Calculated properties

Compound & Space group & Case & Method & Remark & DOS within ~0.2 eV of E$_F$ [states/eV per atom] \\
\hline
tungsten disilicide & - & (110) surface slab, ~11 Å thick, outermost W replaced by Mo & PBEsol & - & 0.434 \\
ordered Ga$_{0.5}$Al$_{0.5}$ & - & (10$\bar{1}$0) surface slab, parent-cubic {211} orientation, thickness of about 8 Å, with replacement of the outermost aluminum by zinc & PBE & doubtful & 0.456 \\
ordered Zn$_{0.5}$Cd$_{0.5}$O(110) surface & P4/mmm & 6.9-Å-thick slab & PBE & - & 0.055 \\
GaNbSi$_2$(001) surface & P2$_1$ & 15.0-Å-thick slab & PBEsol & - & 0.382 \\
LaPd$_2$Ge$_2$(100) surface & I4/mmm & 4.3-Å-thick slab & PBE & - & 0.833 \\
NbZn3 & - & (111) film, about 9 Å thick, with Ir for the outermost Zn & r²SCAN & - & 0.654 \\
Ag2Ni3Sn2 & Cm & - & r2SCAN+rVV10 & - & 0.596 \\
3R-tantalum disulfide & - & two-dimensional crystal, 2 layers thick & r²SCAN & - & 0.717 \\